DFT results

compound; space group; functional; Hill shear modulus [GPa]; aggregate Young's modulus Y (VRH) [GPa]; ν (Hill average)
PbO; Pmn21; r2SCAN+rVV10; 9.82; 26.36; 0.343